Computed values

Ba2 Ga3 Si1 Zn4 (No. 115) / r²SCAN / states at the Fermi level 0.44 per eV per atom
SrRh4Ge6 (I-42m) / r²SCAN / states at the Fermi level 0.20 per eV per atom
Ga2 Pd1 Sc2 (No. 127) / r²SCAN / states at the Fermi level 0.58 per eV per atom
Cu5 In7 Sc1 (No. 44) / r²SCAN / states at the Fermi level 0.26 per eV per atom
Si5 Sr3 (No. 43) / r²SCAN / states at the Fermi level 0.18 per eV per atom
Sr3Ge5 (Cmcm) / r²SCAN / states at the Fermi level 0.41 per eV per atom
Au1 La1 Pd1 Rh1 (No. 47) / r²SCAN / states at the Fermi level 0.35 per eV per atom
Ga6 Nd1 (No. 125) / r²SCAN / states at the Fermi level 0.12 per eV per atom